DFT results

harmonic transition-state theory on r²SCAN+rVV10//rev-vdW-DF2 predicts that H abstraction from adsorbed Ru(acac)2(CO)2, giving Ru(CH3C(O)CHC(CH2)O)(acac)(CO)2* and H*, on ruthenium(0001) bearing a NH precoverage of 3.8 nm⁻² (1.59 nm² cell, acac: acetylacetonate) (remark: the same calculation in rev-vdW-DF2 missed its lab check on clean surfaces' barriers; any barrier to entering the layer is left out; may be too fast, as any rise to the separated fragments isn't counted) has a log10 of the reaction probability per collision from the gas (300 °C, if the layer doesn't block it) of 0.0.

harmonic transition-state theory on rev-vdW-DF2 predicts that MoCl5* dissociation to MoCl4* + Cl* on B/Mo(321) with 16.2 B atoms/nm² (in-plane cell area 1.11 nm²) (remark: this method missed its lab check on clean surfaces' barriers; the search may have missed a lower arrangement of the layer; may be too fast, as any rise to the separated fragments isn't counted) has a log10 of the reaction probability per collision from the gas (300 °C) of 0.0.

harmonic transition-state theory on RPBE//rev-vdW-DF2 predicts that the reaction Ir(MeCp)(chd)* → Ir(chd)* + (MeCp)* on Ir(111) precovered with 7.4 O per nm² (1.61 nm² cell, chd: 1,3-cyclohexadiene) (remark: the path may rise further; any barrier to entering the layer is left out; only an estimate, as no saddle converged; may be too fast, as any rise to the separated fragments isn't counted) has a log10 of the reaction probability per collision from the gas (300 °C, if the layer doesn't block it) of -21.1.

harmonic transition-state theory on optB88-vdW//rev-vdW-DF2 predicts that decomposition of Mo(C6H6)2* to Mo(C6H6)* + C6H6* on t-MoSi2(112) with Si termination and a precoverage of 6.1 Cl/nm² (in-plane cell area 1.65 nm²) (remark: the same calculation in rev-vdW-DF2 missed its lab check on clean surfaces' barriers; the barrier may be too high, as the path starts above the reactants' lowest state; the surface itself rearranges; the layer rearranges into a higher form than its reference, and a lower one may exist; the search may have missed a lower arrangement of the layer; may include a further rebuilding of the surface; only an estimate, as no saddle converged; may be too fast, as any rise to the separated fragments isn't counted) has a log10 of the reaction probability per collision from the gas (300 °C, if the layer doesn't block it) of -13.5.

harmonic transition-state theory on r²SCAN+rVV10//rev-vdW-DF2 predicts that the decomposition of SiCl4* to SiCl3* + Cl* over silicon-terminated tetragonal WSi2(112) with preadsorbed nitrogen (7.2 atoms/nm²) (in-plane cell area 1.24 nm²) (remark: the same calculation in rev-vdW-DF2 missed its lab check on clean surfaces' barriers; the barrier may be too high, as the path starts above the reactants' lowest state; the saddle has no imaginary mode on a rigid slab; the surface itself rearranges; the layer rearranges into a higher form than its reference, and a lower one may exist) has a log10 of the reaction probability per collision from the gas (300 °C, if the layer doesn't block it) of -12.5.

harmonic transition-state theory on RPBE//rev-vdW-DF2 predicts that the reaction Rh(EtCp)(cod)* → Rh(cyclo[C(CHCH3)CHCHCHCH])(cod)* + H* on Rh(111) precovered with 10.2 H per nm² (1.57 nm² cell, cod: 1,5-cyclooctadiene) (remark: any barrier to entering the layer is left out; may be too fast, as any rise to the separated fragments isn't counted) has a log10 of the reaction probability per collision from the gas (300 °C, if the layer doesn't block it) of -16.2.

harmonic transition-state theory on r²SCAN+rVV10//rev-vdW-DF2 gives NiCl2(ads) → NiCl(ads) + Cl(ads) over Cl-precovered (6.9 per nm²) Ni/Si-terminated NiSi(111) (in-plane cell area 1.16 nm²) (remark: the same calculation in rev-vdW-DF2 missed its lab check on clean surfaces' barriers; the saddle has no imaginary mode on a rigid slab; the layer rearranges into a higher form than its reference, and a lower one may exist) a log10 of the reaction probability per collision from the gas (300 °C, if the layer doesn't block it) of 0.0.

harmonic transition-state theory on RPBE//rev-vdW-DF2 predicts that the reaction SiHCl3* → SiHCl2* + Cl* on Si-terminated Mo3Si(110) precovered with 7.4 Br per nm² (1.35 nm² cell) (remark: the barrier may be too high, as the path starts above the reactants' lowest state; the layer rearranges into a higher form than its reference, and a lower one may exist; a lower path may have been missed) has a log10 of the reaction probability per collision from the gas (300 °C, if the layer doesn't block it) of -37.2.

harmonic transition-state theory on RPBE//rev-vdW-DF2 gives the splitting of surface-bound NbCl5 into adsorbed NbCl4 and one chlorine adatom on the silicon-terminated (10-12) face of NbSi2 precovered with 9.8 hydrogen atoms per square nanometer (in-plane cell area 1.53 nm²) (remark: the surface itself rearranges; the layer rearranges into a higher form than its reference, and a lower one may exist; may be too fast, as any rise to the separated fragments isn't counted) a log10 of the reaction probability per collision from the gas (300 °C, if the layer doesn't block it) of -13.6.

harmonic transition-state theory on optB88-vdW//rev-vdW-DF2 predicts that Al(CH3CH(CH2)CH3)3(ads) → Al(CH3CH(CH2)CH3)2(ads) + CH3CH(CH2)CH3(ads) on NiAl(110) (Al/Ni termination) precovered with 7.3 CO per nm² (in-plane cell area 1.64 nm²) (remark: the same calculation in rev-vdW-DF2 missed its lab check on clean surfaces' barriers; the barrier may be far too high, as the top wasn't joined to the reactant; any barrier to entering the layer is left out; no saddle, as the path falls straight to the products; may be too fast, as any rise to the separated fragments isn't counted) has a log10 of the reaction probability per collision from the gas (300 °C, if the layer doesn't block it) of -6.2.

harmonic transition-state theory on RPBE//rev-vdW-DF2 predicts that the SiH3Cl* → SiH3* + Cl* step on Si-terminated NiSi2(111) at a PF3 precoverage of 1.7 nm⁻² (in-plane cell area 1.15 nm²) (remark: any barrier to entering the layer is left out; only an estimate, as no saddle converged) has a log10 of the reaction probability per collision from the gas (300 °C, if the layer doesn't block it) of -11.0.

harmonic transition-state theory on r²SCAN+rVV10//rev-vdW-DF2 predicts that the splitting of surface-bound SiH2I2 into surface-bound SiH2I and I on the Co/Si-terminated (100) face of CoSi already carrying 8.5 adsorbed chlorine atoms per square nanometer (in-plane cell area 1.17 nm²) (remark: the same calculation in rev-vdW-DF2 missed its lab check on clean surfaces' barriers; the saddle has no imaginary mode on a rigid slab; the surface itself rearranges; the layer rearranges into a higher form than its reference, and a lower one may exist; the barrier may be too low, as DFT didn't follow the whole path; the slab's lower magnetic state isn't used) has a log10 of the reaction probability per collision from the gas (300 °C, if the layer doesn't block it) of -23.8.